CdMnTe<sub>2</sub> (Pmn2<sub>1</sub>); r²SCAN (remark: not the ground state); net magnetization 1.2 Bohr magnetons per atom
ZrVSe4 (Pc), -1.2% biaxial strain in the (001) plane; HSE06; net magnetization 0.2 Bohr magnetons per atom
Gd4Fe3B6 (R-3m); PBE+U; net magnetization 2.0 Bohr magnetons per atom
pyrophanite (MnTiO<sub>3</sub>), -3% equibiaxial strain in (0001); PBE+U; net magnetization 0.0 Bohr magnetons per atom
MnFe3 (P4/mmm); LDA; net magnetization 1.7 Bohr magnetons per atom
CuCrPbO<sub>4</sub> (C2/m); r²SCAN; net magnetization 0.0 Bohr magnetons per atom
FeSb (P63/mmc); PBE (remark: not the ground state); net magnetization 0.6 Bohr magnetons per atom
V<sub>3</sub>S<sub>4</sub> (C2/m), (010)-layered antiferromagnetic order; r²SCAN+rVV10; net magnetization 0.0 Bohr magnetons per atom